Calculated properties

crystal & case & method & remark & result \\
\hline
neutral Rh atom interacting with a neutral Ba atom in vacuum & lowest-energy state found, with respect to the isolated atoms & scalar-relativistic MP2 & not checked against measurements; less sure, as one determinant describes the pair poorly & interaction energy (0.7 Å apart) 1113.2 eV; interaction energy (2 Å apart) -3.485 eV; interaction energy (2.2 Å apart) -4.251 eV \\
neutral Cr atom interacting with a neutral Rb atom in vacuum & lowest-energy state found, with respect to the isolated atoms & scalar-relativistic PBE0 & not checked against measurements & interaction energy (2 Å apart) 2.774 eV; interaction energy (2.2 Å apart) 1.360 eV; interaction energy (2.4 Å apart) 0.555 eV; interaction energy (2.6 Å apart) 0.062 eV; interaction energy (2.8 Å apart) -0.244 eV \\